MgRuNiAl (space group No. 216); optB88-vdW; DOS within ~0.2 eV of EF: 0.393 states/eV per atom; average band velocity magnitude at EF: 5.917 10⁵ m/s
C3Sn3Si2 (space group No. 8); PBEsol+D3(BJ) (remark: doubtful: it includes the strain energy of another functional's geometry); ΔHf: 0.55 eV atom⁻¹
AgAl4 (space group I4/mmm), (101) surface, 11.4 Å film; LDA; computed band gap Eg: 0.00 eV
InBiSe2 (space group No. 160), (11-20) face, 8.4 Å film; HSE06; ⟨dNN⟩: 2.753 angstrom; film thickness (nucleus to nucleus): 6.567 angstrom; separation of the closest pair of atoms: 2.661 angstrom